Computed values

| formula | system | theory | remark | result |
|---|---|---|---|---|
| C dangling bond back-bonded to three Si atoms near the Al2O3/4H-SiC(0001) interface | 1.0 Å into the 4H-SiC from interface 2, the C face, (000-1), of 4H-SiC against Al2O3, total charge 0, reaction: C-H → bare C + H in a nearby bond | RPBE | one path at one site in one model; the same calculation in HSE06 missed its lab check | forward barrier 2.90 eV |
| the aqueous cleavage of the Si-C bond of SiF-CH2 at a corner of the cage Si4(CH2)6, whose other corners bear H (a cluster model of SiC) by F⁻ | 3 further explicit waters, etchant at 1 mol/L, associative path | ωB97M-V/SMD//B3LYP-D4 | this method missed its lab check | electronic energy of the reactant complex relative to the separated reactants -26.3 kJ/mol; electronic energy of the first transition state relative to the separated reactants (Si-F forms) 26.3 kJ/mol; electronic energy of the intermediate relative to the separated reactants (adduct) 21.5 kJ/mol; electronic energy of the second transition state relative to the separated reactants (Si-C breaks and 2 H transfers) 111.5 kJ/mol; electronic energy of the product complex relative to the separated reactants -102.1 kJ/mol |
| hydrogen loss from adsorbed CH2CH (CH2CH* → C2H2* + H*) on the Mo/Si-terminated (110) slab of tetragonal MoSi2 | - | rev-vdW-DF2 | not checked against measurements | reaction energy (each species adsorbed separately) -0.40 eV |
| gas-phase reaction P(NEt2)3 + NH3 → P(NH2)(NEt2)2 + HNEt2 | - | transition-state theory on PBE0-D3(BJ) | not checked against measurements; the barrier from the reactants' complex may be much higher | log10 of the rate per molecule in s⁻¹ under 100 Pa of the co-reactant (200 °C) -21.5; log10 of the rate per molecule in s⁻¹ under 100 Pa of the co-reactant (300 °C) -17.3; log10 of the rate per molecule in s⁻¹ under 100 Pa of the co-reactant (400 °C) -14.4 |
| thermal ALD of CoAl on Al/Co-terminated CoAl(110) from Co(iPr-amd)2, then Al(CH3)3, then H2 | doses: 10 Pa for 2 s then 100 Pa for 10 s then 100 Pa for 10 s, with 5 s purges, iPr-amd: N,N'-diisopropylacetamidinate | a mean-field microkinetic model on rev-vdW-DF2 (worse than guessing on published processes) | this model missed its lab check; the precursor already loosens a ligand as it lands; the model has no sink for the precursor's carbon, so any that stays limits growth; self-limited growth, off the film's composition, with solid AlN favoured; not yet steady | net Al growth per cycle (200 °C) 2.2 atoms/nm²; net Co growth per cycle (200 °C) 0.31 atoms/nm² |
| HBr adsorbed on the clean Cu(111) surface | adsorbed without dissociation, 1.14/nm² | r2SCAN+rVV10 | at best metastable, as a reacted form is lower in r2SCAN+rVV10 | shortest bond from adsorbate Br to surface Cu 2.83 Å; largest change in Br-H bond length on adsorption 0.014 Å |
| Si | Ga–C complex (Ga_{Si}–C_{i}), charge 0, spin 1/2, about C2v symmetry, nucleus: Si with 4 Si at 2.36 to 2.37 Å, 4.95 Å from the atom with the most spin, mean of 4 alike | PBEsol on HSE06 geometries | - | net spin on the atom (in its Voronoi cell) 0.003 electrons |
| Er-doped polar orthorhombic ZrO2 (Pca2₁) with Er on 6.25% of cation sites and charge-compensating vacancies on 1.56% of O sites | (111) thin film under +2% epitaxial strain, equal biaxial, one Zr30Er2O63 SQS supercell, single-domain, Cartesian 1 along the longest lattice vector of the polar cell, 3 along +P with fluorite as the zero of polarization | PBEsol | not checked against measurements | piezoelectric constant d33,f of a clamped film (along its normal) 1.75 pm/V |
| substitutional nitrogen impurity (N_O) in amorphous InGaZnO4 | charge -1, as a nitride ion, with N bonded to Ga at 1.85 Å, Zn at 1.97 Å, In at 2.09 Å, Zn at 2.12 Å | r2SCAN | a learned potential made the glass | highest harmonic wavenumber of the defect's atoms, with the host held 736 cm-1; Bader charge of that N -1.56 e |
| ZrO2 (Pca2₁) doped with Ge at 6.25% of the cation sublattice | (001) thin film under +2% epitaxial strain, equal biaxial, one Zr30Ge2O64 SQS supercell, single-domain, Cartesian 1 along the longest lattice vector of the polar cell, 3 along +P with fluorite as the zero of polarization | LDA | not checked against measurements | elastic constant C44 76 GPa; elastic constant C55 49 GPa; elastic constant C66 84 GPa |
| a-TiO2 slab with 4.1 surface OH per nm² | reaction O-[C5H13O2Si]* + MoCl5 → O-MoCl4* + [C5H13O2Si]Cl* at a full inhibitor layer of trimethoxy(propyl)silane (bound by Si(nPr)(OMe)3 + H* → SiC5H13O2* + CH4O; 2.0 per nm²), less one molecule per cell,, 1.46 nm² supercell | optB88-vdW//r2SCAN+rVV10 | not checked against measurements; from a constrained structure, not a true saddle; one patch of a glass that a learned potential made; the true top may be higher | transition-state energy (relative to the separated reactants) -0.22 eV; activation barrier (from the adsorbed state) 1.32 eV |
| hydroxylated monoclinic HfO2(-111), with 2.3 terminal OH, 2.3 bridging OH and 2.3 H2O per nm² | O atom (in CHO2; bonded to C; accepting 3 H bonds from O) of reacted HCOOH (split into CHO2 (on Hf) and H (on O)), coverage 0.76 per nm² | r2SCAN on r2SCAN+rVV10 geometries | other products may be lower | Bader charge of O (ground state) -1.25 e; Bader charge of O (with the core hole, counting its charge) -0.71 e; adsorbate's gain of Bader electrons with the core hole (which overstates the charge transfer) 0.19 |